Calculated properties

With DFT (PBEsol), we obtain for L12 Rh3Ti a density of states within about 0.2 eV of the Fermi level of 0.870 states/eV per atom, a mean Fermi velocity of 4.204 10⁵ m/s, a shear modulus (Hill average) of 147.8 GPa, a Young's modulus (Hill average) of 373.0 GPa, an elastic constant C11 of 394.5 GPa and an elastic constant C12 of 193.7 GPa.
As measured, Ta (Im-3m) has a plasma energy of 6.2 eV. Calculations on bcc Ta with DFT (r2SCAN) yield a density of states within about 0.2 eV of the Fermi level of 1.252 states/eV per atom, a mean Fermi velocity of 6.191 10⁵ m/s, a Drude plasma energy (mean over directions) of 8.857 eV and a resistivity times mean free path, ρλ (mean over directions) of 4.330 10⁻¹⁶ Ω m².
With optB88-vdW, we obtain for B2 AlCo (space group Pm-3m) (+2% uniaxial strain along [001], other dimensions held) a density of states within about 0.2 eV of the Fermi level of 0.436 states/eV per atom, an energy relative to the unstrained cell of 4.128 meV/atom and a uniaxial stress, positive in tension of 5.314 GPa.
Calculations on VNbCB (space group P3m1) with DFT (PBEsol) yield a density of states within about 0.2 eV of the Fermi level of 0.455 states/eV per atom, a mean Fermi velocity of 5.319 10⁵ m/s, a shear modulus (Hill average) of 158.8 GPa, a Young's modulus (Hill average) of 400.6 GPa, an elastic constant C11 of 439.7 GPa and an elastic constant C12 of 199.9 GPa.
In experiments on unstrained Pt (Fm-3m), the plasma energy is 6.6 eV (300 K, infrared Drude fit). With DFT (PBE), we obtain for face-centered cubic Pt (-1.6% uniaxial strain along [110]) a density of states within about 0.2 eV of the Fermi level of 1.758 states/eV per atom, a mean Fermi velocity of 4.367 10⁵ m/s, a Drude plasma energy (mean over directions) of 8.931 eV and a resistivity times mean free path, ρλ (mean over directions) of 3.508 10⁻¹⁶ Ω m².
Calculations on Ti2NbTaN4 (space group Cmmm) (on the lattice of Ti2NbVN4) with DFT (PBEsol) yield a density of states within about 0.2 eV of the Fermi level of 0.382 states/eV per atom.
With DFT (r2SCAN), we obtain for antiperovskite CInTi3 (space group Pm-3m) a density of states within about 0.2 eV of the Fermi level of 0.633 states/eV per atom.
With DFT (PBE), we obtain for rocksalt CZr a density of states within about 0.2 eV of the Fermi level of 0.151 states/eV per atom, a mean Fermi velocity of 5.602 10⁵ m/s, a Drude plasma energy (mean over directions) of 3.170 eV and a resistivity times mean free path, ρλ (mean over directions) of 31.49 10⁻¹⁶ Ω m².
With DFT (PBE), we obtain for C2SiTa (space group P-4m2) a density of states within about 0.2 eV of the Fermi level of 0.527 states/eV per atom and a mean Fermi velocity of 4.033 10⁵ m/s.
With DFT-LDA, we obtain for AuCuPd2 (space group P3m1) a density of states within about 0.2 eV of the Fermi level of 0.715 states/eV per atom and a mean Fermi velocity of 4.348 10⁵ m/s.
Calculations on Sb2SrZn2 (space group P-3m1) (+3% biaxial strain in the (0001) plane) with DFT (PBE) (remark: doubtful) yield a density of states within about 0.2 eV of the Fermi level of 0.073 states/eV per atom.
Calculations on RuIrAgCu (space group P3m1) with revPBE yield a density of states within about 0.2 eV of the Fermi level of 0.824 states/eV per atom and a mean Fermi velocity of 4.438 10⁵ m/s.
Calculations on CuRu (space group P-6m2) with DFT (r2SCAN) yield a density of states within about 0.2 eV of the Fermi level of 1.180 states/eV per atom, a mean Fermi velocity of 3.723 10⁵ m/s, a Drude plasma energy (mean over directions) of 7.355 eV, a Drude plasma energy (in the basal plane) of 8.046 eV, a Drude plasma energy (along c) of 5.728 eV and a resistivity times mean free path, ρλ (mean over directions) of 4.738 10⁻¹⁶ Ω m².
With DFT-LDA, we obtain for α-Sn (-3% biaxial strain in the (001) plane, other dimensions held) a density of states within about 0.2 eV of the Fermi level of 0.033 states/eV per atom, an energy relative to the unstrained cell of 20.90 meV/atom and a mean in-plane stress, positive in tension of -3.528 GPa.
Calculations on MgPt (space group P-6m2) with rSCAN yield a density of states within about 0.2 eV of the Fermi level of 0.430 states/eV per atom and a mean Fermi velocity of 8.605 10⁵ m/s.
With DFT (r2SCAN), we obtain for CVW (space group Pmn2_1) a density of states within about 0.2 eV of the Fermi level of 0.495 states/eV per atom, a shear modulus (Hill average) of 163.6 GPa, a Young's modulus (Hill average) of 415.8 GPa, a Drude plasma energy (mean over directions) of 4.872 eV, a resistivity times mean free path, ρλ (mean over directions) of 10.17 10⁻¹⁶ Ω m² and a Poisson's ratio (Hill average) of 0.271.